DFT results

| crystal | symmetry | case | method | remark | result |
|---|---|---|---|---|---|
| a-In–Ga–Zn–O with cation ratio In:Ga:Zn = 1:3:2 | - | O atom (bonded to 2 Ga and 1 Zn; 2.71 Å from the defect) at interstitial H (charge -1; as H on metal; nearest metals Zn at 1.9 Å, In at 1.9 Å, Ga at 2.6 Å, In at 2.8 Å and Zn at 2.8 Å) | LAK on r2SCAN geometries | such values missed their lab check; a learned potential made the glass; usually not the lowest form at this charge; includes a lasting rearrangement of the glass | quadrupole coupling C_Q of ¹⁷O 4.66 MHz |
| a-In–Ga–Zn–O with cation ratio In:Ga:Zn = 1:1:2 | - | Zn atom (bonded to 4 O at 1.91 to 2.11 Å), pristine, quenched model 6 | LAK on r2SCAN geometries | such values missed their lab check; a learned potential made the glass | quadrupole coupling C_Q of ⁶⁷Zn 24.4 MHz |
| glassy SiO2 | - | one NH3 molecule, most favorable site in one cell, center to nearest glass atom 2.48 Å before insertion, shortest contact after insertion 2.03 Å for N–Si, no thermal motion | r2SCAN+rVV10 | a learned potential made the glass | harmonic wavenumber of the guest with the glass held still (7th highest mode) 790 cm-1; harmonic wavenumber of the guest with the glass held still (8th highest mode) 740 cm-1; harmonic wavenumber of the guest with the glass held still (9th highest mode) 370 cm-1; harmonic wavenumber of the guest with the glass held still (10th highest mode) 250 cm-1; harmonic wavenumber of the guest with the glass held still (11th highest mode) 230 cm-1; harmonic wavenumber of the guest with the glass held still (12th highest mode) 190 cm-1 |
| hydroxylated (-111) surface of monoclinic ZrO2 with 4.5 bridging OH groups per nm² | - | O atom (in C4H10O3P; bonded to P, and to Zr of the surface) of reacted BuPO3H2 (split into C4H10O3P (on Zr) and H (on O)), adsorbed at a surface density of 0.75 × 10¹⁴ per cm² | r2SCAN ΔSCF on r2SCAN+rVV10 geometries | not checked against measurements; other products may be lower | core-level O 1s binding-energy shift (relative to O bonded to P in gaseous BuPO3H2) -0.72 eV; initial-state part of the O 1s shift (relative to O bonded to P in gaseous BuPO3H2) 0.94 eV; final-state (screening) part of the O 1s shift (relative to O bonded to P in gaseous BuPO3H2) -1.66 eV |
| AlI4 on Al-terminated gamma-TiAl(110) | - | - | optB88-vdW//rev-vdW-DF2 | the same calculation in rev-vdW-DF2 missed its lab check | formation energy (against Al(s), HI(g) and H2(g)) -6.10 eV |
| gas-phase dissociation MgH(OMe) → MgH + OCH3 | - | - | B2GP-PLYP-D3(BJ)//ωB97X-D3(BJ) | not checked against measurements | bond dissociation energy at 0 K 4.17 eV |
| gas-phase reaction HfI2 → HfI + I | - | - | a collision-limit estimate on PBE0-D3(BJ) | not checked against measurements; spin-orbit coupling is treated only roughly | log10 of an upper bound on the high-pressure rate constant in s⁻¹ (200 °C) -25.2; log10 of an upper bound on the high-pressure rate constant in s⁻¹ (300 °C) -17.9; log10 of an upper bound on the high-pressure rate constant in s⁻¹ (400 °C) -12.7 |
| gas-phase reaction Ge(hmds)2 + HF → GeF(hmds) + SiMe3(NHSiMe3) | - | hmds: bis(trimethylsilyl)amido | ωB97M(2)//PBE0-D3(BJ) | not checked against measurements; the reactants first form a complex; the barrier from the reactants' complex may be much higher | activation enthalpy at 298 K (one step, from separated reactants) -6.4 kJ/mol |
| rutile TiO2 with 1 Ge for Ti in 8 formula units | - | (110) film clamped to the lattice of IrO2, space group Cm | DFT-PBEsol | not checked against measurements; for one orientation of the dopants | strain energy relative to the stress-free cell 152.3 meV per formula unit; mean in-plane stress (positive if tensile) 8.1 GPa; strain imposed on the film's plane through the basal lattice constant (positive if tensile) -2.26 %; strain imposed on the film's plane through lattice constant c (positive if tensile) 7.43 % |
| bare TiN(100) | - | reaction Ru(PhEt)(Et-chd) → Ru(PhEt)* + Et-chd* (Ru(PhEt)(Et-chd) = (1-ethyl-1,4-cyclohexadiene)(ethylbenzene)ruthenium) at a full inhibitor layer of butanethiol (bound by BuSH → C4H9S* + ½ H2; 5.6 per nm²), 1.78 nm² cell, gas at 10 Pa | transition-state theory on optB88-vdW//r2SCAN+rVV10 | not checked against measurements; from a constrained structure, not a true saddle; its electronic state is in doubt; the inhibitors move aside, over an unknown barrier; the reference layer relaxed to a lower form; with estimated vibrations | log10 of the rate constant of the reaction from the adsorbed state in s⁻¹ (250 °C) -68.5 |
| cubic Bi1 Pd1 Te1 | #198 | r2SCAN-optimized geometry | DFT-PBEsol | without dispersion, so weakly bound layers or chains may lie too far apart | product ρλ of resistivity and mean free path (constant mean free path) 20.7 ×10⁻¹⁶ Ω m² |
| initially bare Ru(0001), after adsorbing 7.9 Cl per nm² | - | removal of one surface atom as Ru(g), 0.76 nm² cell | r2SCAN+rVV10 | not checked against measurements; an upper bound | removal energy (at the easiest site found, with any ligands taken from the surface) 7.79 eV |
| monoclinic HfO2 | P21/c | interstitial O, net spin 1 μB at charge -1 and 0 μB at charge -2 | DFT-r2SCAN | one charge is never the lowest (negative U); this method missed its lab check | transition level above valence band (-1/-2) 1.39 eV; transition level below conduction band (-1/-2) 3.19 eV |
| clean Cu(111) vs. β-Si3N4(0001) bearing 6.0 OH/nm² and 6.0 NH/nm² | - | initial uptake of HfCl4 after the inhibitor (dimethylamino)trimethylsilane (100 Pa; a full layer wherever it stays), 10 Pa precursor partial pressure | transition-state theory on r2SCAN+rVV10 (no better than guessing on published processes) | this method missed its lab check on sticking probabilities; first steps on ideal surfaces, not a film's selectivity; the limits are for a further step that takes 1 s or no time; the slab has a lower form; this approach missed its lab check on selectivity; uptake on hydroxylated Si3N4 is rough | lower limit of log10 of the uptake rate on Cu(111) over that on hydroxylated Si3N4 (150 °C) 12.3; lower limit of log10 of the uptake rate on Cu(111) over that on hydroxylated Si3N4 (250 °C) 7.8; lower limit of log10 of the uptake rate on Cu(111) over that on hydroxylated Si3N4 (350 °C) 4.8; upper limit of log10 of the uptake rate on Cu(111) over that on hydroxylated Si3N4 (150 °C) 15.3; upper limit of log10 of the uptake rate on Cu(111) over that on hydroxylated Si3N4 (250 °C) 13.3; upper limit of log10 of the uptake rate on Cu(111) over that on hydroxylated Si3N4 (350 °C) 12.0 |
| corundum (Al2O3) | - | C_O–V_O, charge -1, spin 1/2, about C1 symmetry, nucleus: Al with 5 O at 1.85 to 1.99 Å, 3.27 Å from the atom with the most spin | DD-PBE0 on HSE06 geometries | the isotropic part lacks core polarization | isotropic ²⁷Al hyperfine coupling a 205 MHz; axial ²⁷Al hyperfine coupling b (A∥ = a + 2b) 12.3 MHz |
| the gas-phase reaction Sn(tBu)(NMe2)3 → SnH(NMe2)3 + Me2C=CH2 | - | - | PBE0-D3(BJ) | not checked against measurements | activation enthalpy at 298 K (one step) 295.1 kJ/mol; activation entropy at 298 K and 1 bar (one step) -3 J/(mol K) |
| Si(100)-(2×1) with every dimer capped by one OH and one H, the OH groups aligned on one side of the row | - | C atom (in a molecule with no bond to the surface; bonded to 3 H and O) of intact adsorbed MeOH, adsorbed at a surface density of 0.85 × 10¹⁴ per cm² | r2SCAN on r2SCAN+rVV10 geometries | - | Bader charge of C (ground state) 0.48 e; Bader charge of C (with the core hole, counting its charge) -0.59 e; adsorbate's gain of Bader electrons with the core hole (which overstates the charge transfer) 0.09 |
| a-HfO2/a-SiO2 stack | - | Hf atom (bonded to 6 O at 2.01 to 2.46 Å; 6.0 Å into the amorphous HfO2 from the interface) in a stack | r2SCAN ΔSCF on HSE06 geometries | atoms' shifts narrowly missed their lab check; one small model of the interface; the frozen core made Hf's shifts 21% too large in test molecules | core-level Hf 4f binding-energy shift (relative to the mean line inside the amorphous HfO2) 0.18 eV |
| a free-standing (100) film of 8 cation layers cut from rock salt (Fm-3m) MgO | - | 2×2 cell, with 2 H2O taken up on each face per 35 Å² cell | LDA on r2SCAN+rVV10 geometries | not checked against measurements; sensitive to the arrangement of H | magnitude of the difference between its faces' vacuum levels 0.01 eV |
| wurtzite ZnO with Si on 2.08% of the cation sites and compensating vacancies on 2.08% of the cation sites | - | stress-free, one quasi-random Zn46SiO48 cell, single domain | DFT-r2SCAN | not checked against measurements | elastic constant C11 196 GPa; elastic constant C12 117 GPa; elastic constant C13 104 GPa; elastic constant C33 207 GPa; elastic constant C44 37 GPa |
| gas-phase reaction GaMe2(NC4H8) → GaMe2 + NC4H8 | - | NC4H8: pyrrolidino | ωB97M-V//PBE0-D3(BJ) | not checked against measurements | bond dissociation enthalpy at 298 K 325.5 kJ/mol; Gibbs energy of reaction at 298 K and 1 bar 273 kJ/mol; Gibbs energy of reaction at 500 K and 1 bar 235 kJ/mol; Gibbs energy of reaction at 700 K and 1 bar 197 kJ/mol |
| β-Si3N4 | - | C_Si, charge -1, spin 1/2, about C1 symmetry, nucleus: Si with 4 N at 1.72 to 1.77 Å, 3.0 Å from the atom with the most spin | DFT-HSE06 | this charge is never the stable one; the isotropic part lacks core polarization | principal ²⁹Si hyperfine value (smallest in size) -71.3 MHz; principal ²⁹Si hyperfine value (middle in size) -71.4 MHz; principal ²⁹Si hyperfine value (largest in size) -83.8 MHz |
| amorphous InGaZnO4 bearing 6.9 OH groups per square nanometer | - | Cl atom (in ClMoO2; bonded to Mo) of reacted MoO2Cl2 (split into ClMoO2 (on O) and Cl (on Ga)), adsorbed at a surface density of 0.86 × 10¹⁴ per cm² | HSE06 ΔSCF on r2SCAN+rVV10 geometries | not checked against measurements; one small patch, and a learned potential made the glass; the surface is metastable, as it has a lower form; other products may be lower | core-level Cl 2p3/2 binding-energy shift (relative to Cl bonded to Mo in gaseous MoO2Cl2) -1.97 eV |
| bare TiSi2(001) in the C54 phase | - | reaction Hf(NMe2)4 → C8H23HfN4* + H* (by C-H scission; Hf(NMe2)4 = tetrakis(dimethylamido)hafnium) at a full inhibitor layer of aniline (bound by aniline → C6H6N* + H*; 4.5 per nm²), less one molecule per cell,, 1.57 nm² supercell, gas pressure 10 Pa | transition-state theory on rev-vdW-DF2//r2SCAN+rVV10 | not checked against measurements; other bonds change too; the inhibitors move aside, over an unknown barrier; the slab has a lower form; with estimated vibrations | log10 of the rate constant of the reaction from the adsorbed state in s⁻¹ (250 °C) -10.9 |
| the reaction CH3C(O)2CHC(C)O* + O* → CH3C(O)2CC(C)O* + OH* on Mo(110) | - | - | harmonic transition-state theory on r2SCAN+rVV10//rev-vdW-DF2 | the same calculation in rev-vdW-DF2 missed its lab check on barriers | log10 of the forward rate constant in s⁻¹ (200 °C, per site at unit coverages) -7.6; log10 of the forward rate constant in s⁻¹ (300 °C, per site at unit coverages) -3.9; log10 of the forward rate constant in s⁻¹ (400 °C, per site at unit coverages) -1.4; log10 of the backward rate constant in s⁻¹ (300 °C, per site at unit coverages) 7.7 |
| gas-phase DI channel e⁻ + SiClBr2I → 2e⁻ + SiClBr2⁺ + I | - | - | PBE0-D3(BJ)//ωB97X-D3(BJ) | not checked against measurements | thermochemical threshold energy at 0 K 10.73 eV |
| amorphous In-Ga oxide (In:Ga = 1:1) | - | Ga atom (bonded to 5 O; 3.53 Å from the defect) at interstitial H (charge -1; as H on metal; nearest metals In at 1.9 Å, In at 2.0 Å, Ga at 2.6 Å, In at 2.9 Å and Ga at 3.4 Å) | DFT-r2SCAN | not checked against measurements; a learned potential made the glass; usually not the lowest form at this charge; includes a lasting rearrangement of the glass; without the cell's charged background, about 0.2 eV higher per unit of positive charge; with the core hole its sign may differ | initial-state Ga 1s binding-energy shift (relative to its element's mean in the defect-free film) 0.22 eV; initial-state Ga 1s binding-energy shift (relative to the same atom without the defect) 0.11 eV |
| gaseous SiMe2(SiMe3) | - | name: dimethyl(trimethylsilyl)silicon | ωB97M-V//ωB97X-D3(BJ) | - | Si 3p share of the extra electron's orbital in the relaxed anion 68 %; Si 3s share of the extra electron's orbital in the relaxed anion 16 %; H 1s share of the extra electron's orbital in the relaxed anion 7 %; C 2p share of the extra electron's orbital in the relaxed anion 5 %; root-mean-square radius of the extra electron's orbital in the relaxed anion 2.0 Å |
| Au | Fm-3m | free-standing 4.05 nm thick (111) film, 17 atomic layers | PBEsol on rescaled r2SCAN geometries | this method missed its lab check on elements' work functions | work function 5.29 eV |
| h-BN monolayer, free-standing, with a 21.8° tilt grain boundary of 5- and 7-membered rings with like-atom N-N bonds, and one Ni atom | - | - | r2SCAN+rVV10 | this method missed its lab check | binding energy (at its deepest site, against the free atom, positive if bound) 2.05 eV; energy relative to the free atom (at the transition state for passing through) -0.14 eV; energy relative to bulk Ni (at its deepest site) 2.80 eV; energy relative to bulk Ni (at the transition state for passing through) 4.71 eV; energy relative to an adatom on the pristine sheet (at its deepest site) -1.39 eV; energy relative to an adatom on the pristine sheet (at the transition state for passing through) 0.52 eV |
| Si0.5Ge0.5(100)(2×1) at 1 ML H coverage (one H on each dimer atom) | - | reaction Si-H* + BuSH → Si-SBu* + H2 (BuSH = butanethiol), supercell area of 1.22 nm² | r2SCAN+rVV10 | not checked against measurements; one random arrangement of the alloy | reaction energy (from the separated reactants to the adsorbed products) -0.84 eV; reaction energy (from the separated reactants to the separated products) -0.79 eV; desorption energy of the gaseous product 0.04 eV |
| F atom transfer from adsorbed Al(C2H5)2F to the Al-terminated RuAl(100) surface, leaving Al(C2H5)2* | - | - | harmonic transition-state theory on optB88-vdW//rev-vdW-DF2 | the same calculation in rev-vdW-DF2 missed its lab check on barriers | log10 of the forward rate constant in s⁻¹ (200 °C) 3.3; log10 of the forward rate constant in s⁻¹ (300 °C) 5.1; log10 of the forward rate constant in s⁻¹ (400 °C) 6.3; log10 of the backward rate constant in s⁻¹ (300 °C, per site at unit coverages) 10.9; log10 of the reaction probability per collision from the gas (300 °C) 0.0 |